First-principles data

According to r2SCAN, tetragonal Sr₂Rh₂GeSi [P4mm, #99] has a density of states within about 0.2 eV of the Fermi level of 0.482 states/eV per atom. At the PBEsol level, Hf2Co4MgZn [Amm2] shows a density of states within about 0.2 eV of the Fermi level of 0.498 states/eV per atom. According to r2SCAN, rhombohedral CoRhCl₆ [R3̄, #148] (at 3 GPa) has a density of states within about 0.2 eV of the Fermi level of 0.631 states/eV per atom, a spin polarisation near the Fermi level of -49.90 % and a largest spin moment on one atom of 2.613 μB. At the LDA level, cubic LiMgPdPb [F4̄3m, #216] shows a density of states within about 0.2 eV of the Fermi level of 0.268 states/eV per atom and a mean Fermi velocity of 9.619 10⁵ m/s. At the HSE06 level, cubic PdAgZnCd [F4̄3m, #216] shows a density of states within about 0.2 eV of the Fermi level of 0.270 states/eV per atom, a mean Fermi velocity of 13.82 10⁵ m/s, a shear modulus (Hill average) of 18.26 GPa, a Young's modulus (Hill average) of 51.78 GPa, an elastic constant C11 of 110.3 GPa and an elastic constant C12 of 102.7 GPa. According to PBEsol, PtPdAgIn [Pmmm] has a density of states within about 0.2 eV of the Fermi level of 0.203 states/eV per atom. According to v2-sregTM, tetragonal Cd₂Sn₂STe₃ [P4mm, #99] has a density of states within about 0.2 eV of the Fermi level of 0.258 states/eV per atom. According to PBEsol, half-Heusler DyNiSb has a density of states within about 0.2 eV of the Fermi level of 2.894 states/eV per atom, a mean Fermi velocity of 0.388 10⁵ m/s, a spin polarisation near the Fermi level of -96.21 % and a largest spin moment on one atom of 4.740 μB. According to WC, MnBi2O6 [P-31m] has a density of states within about 0.2 eV of the Fermi level of 0.382 states/eV per atom, a spin polarisation near the Fermi level of 6.42 % and a largest spin moment on one atom of 2.651 μB. At the r2SCAN level, monoclinic HfZr₃Ni₂Ge₂Si₂ [Cm, #8] shows a density of states within about 0.2 eV of the Fermi level of 0.544 states/eV per atom. According to PBEsol, tetragonal V₂AuAl [I4/mmm, #139] has a density of states within about 0.2 eV of the Fermi level of 0.718 states/eV per atom, a shear modulus (Hill average) of 56.77 GPa, a Young's modulus (Hill average) of 154.5 GPa, an elastic constant C11 of 222.9 GPa, an elastic constant C12 of 214.0 GPa and an elastic constant C13 of 119.5 GPa. According to PBEsol+SOC, Nb2Fe3Ni [R-3m] (spins up-up-down) has a density of states within about 0.2 eV of the Fermi level of 1.554 states/eV per atom, a largest spin moment on one atom of 0.897 μB, a largest orbital moment on one atom, in size of 0.030 μB and an energy relative to the parallel start of 78.13 meV per Fe atom. According to LDA, WPt3 [P4/mmm] has a density of states within about 0.2 eV of the Fermi level of 0.748 states/eV per atom and a mean Fermi velocity of 5.357 10⁵ m/s. According to M06-SX, tetragonal Cd₂ScPd₃ [P4/mmm, #123] has a density of states within about 0.2 eV of the Fermi level of 0.252 states/eV per atom. According to PBEsol, rhombohedral Ga₃Al₂N₄P [R3m, #160] (uniaxial [0001] strain of +2.4%) has a density of states within about 0.2 eV of the Fermi level of 0.122 states/eV per atom, an energy relative to the unstrained cell of 6.557 meV/atom and a uniaxial stress, positive in tension of 6.244 GPa. According to SCAN, rock salt CdTe (uniaxial [001] strain of -0.8%) has a density of states within about 0.2 eV of the Fermi level of 0.432 states/eV per atom and a mean Fermi velocity of 5.365 10⁵ m/s. According to PBEsol+SOC, tetragonal Mn₃FeAl₄ [P4/mmm, #123] has a density of states within about 0.2 eV of the Fermi level of 0.747 states/eV per atom, a largest spin moment on one atom of 2.016 μB and a largest orbital moment on one atom, in size of 0.049 μB. At the OFR2 level, rhombohedral NbPd₂Au [R3̄m, #166] shows a density of states within about 0.2 eV of the Fermi level of 0.724 states/eV per atom and a mean Fermi velocity of 5.355 10⁵ m/s. According to PBEsol, monoclinic PbSi₄C₄Sn [Cm, #8] has a density of states within about 0.2 eV of the Fermi level of 0.153 states/eV per atom. According to HSE06, cubic TaCo₂ [Fd3̄m, #227] (-1.5% (001) biaxial strain) has a density of states within about 0.2 eV of the Fermi level of 0.604 states/eV per atom, a spin polarisation near the Fermi level of 41.18 % and a largest spin moment on one atom of 1.851 μB. At the r2SCAN level, cubic TiReFe₄ [F4̄3m, #216] (with the lattice vectors of TiMnFe₄) shows a density of states within about 0.2 eV of the Fermi level of 0.597 states/eV per atom, a spin polarisation near the Fermi level of 3.21 % and a largest spin moment on one atom of 2.605 μB. According to optB86b-vdW, Ta4Cu5 [I4/mmm] has a density of states within about 0.2 eV of the Fermi level of 0.645 states/eV per atom. At the HISS level, tetragonal ScRhSnAl₄ [P4/mmm, #123] (+0.5% (100) biaxial strain) shows a density of states within about 0.2 eV of the Fermi level of 0.235 states/eV per atom, an energy relative to the unstrained cell of 0.615 meV/atom and a mean in-plane stress, positive in tension of 1.143 GPa. According to r2SCAN, orthorhombic Sc₃AsSeS [Imm2, #44] (-1% (001) biaxial strain) has a density of states within about 0.2 eV of the Fermi level of 0.442 states/eV per atom, an energy relative to the unstrained cell of 2.303 meV/atom and a mean in-plane stress, positive in tension of -1.958 GPa. According to r2SCAN+rVV10, Rh5Cu3 [Cmmm] (on the lattice of Pt5Cu3) has a density of states within about 0.2 eV of the Fermi level of 1.431 states/eV per atom. According to r2SCAN, tetragonal CaAuCdGe₂ [I4̄m2, #119] (with the lattice vectors of BaAuCdGe₂) has a density of states within about 0.2 eV of the Fermi level of 0.236 states/eV per atom. At the HSE06 level, AuCu5Sn2 [Pmm2] shows a density of states within about 0.2 eV of the Fermi level of 0.209 states/eV per atom. At the BLYP level, orthorhombic TiTaPt₂AlCu₃ [Pmm2, #25] (-1% (001) biaxial strain) shows a density of states within about 0.2 eV of the Fermi level of 0.637 states/eV per atom. According to rVV10, orthorhombic V₅Ir [Cmmm, #65] has a density of states within about 0.2 eV of the Fermi level of 0.833 states/eV per atom. At the r2SCAN level, Sr2WO4 [I4/mmm] (+3% biaxial strain in the (100) plane, other dimensions held) shows a density of states within about 0.2 eV of the Fermi level of 0.334 states/eV per atom, an energy relative to the unstrained cell of 23.79 meV/atom and a mean in-plane stress, positive in tension of 8.564 GPa. According to HSE06, Pt2In [I4/mmm] (at 15 GPa) has a density of states within about 0.2 eV of the Fermi level of 0.305 states/eV per atom, a mean Fermi velocity of 9.789 10⁵ m/s and an enthalpy relative to the P63/mmc structure of 69.33 meV/atom. At the r2SCAN level, BaCo6As2 [P4/mmm] shows a density of states within about 0.2 eV of the Fermi level of 0.717 states/eV per atom, a spin polarisation near the Fermi level of -55.46 % and a largest spin moment on one atom of 2.021 μB.